Calculated properties

Crystal	Case	Theory	Remark	Bader atomic charge q(W) in the electronic ground state [e]	Final-state partial charge on W from Bader analysis, including the charge of the core hole [e]
bare W(110)	surface W atom (bonded to 10 W, and to S and F of the adsorbate; level with the adsorbate-free surface's top heavy atom) beside reacted SF6 (split into FS (on W) and 5 × F (on W)), coverage 0.88 per nm²	r²SCAN on r²SCAN+rVV10 geometries	other products may be lower	0.34	-0.20